initially clean Mo(110) with 7.2 Br atoms added per nm², recoil ejection of MoBr2 from the surface, outward-normal kick to the whole MoBr2 group incl. shared ligands, 10 Mo-Mo and 4 Br-Mo bonds to the surface, Mo 2.08 Å below the highest atom, 0.84 nm² cell, 0 K, single trajectory at 9.642 eV recoil; r²SCAN molecular dynamics; rise of the MoBr2 (at 244.53 fs): 3.51 Å; rise of the MoBr2 (at 328.53 fs): 4.00 Å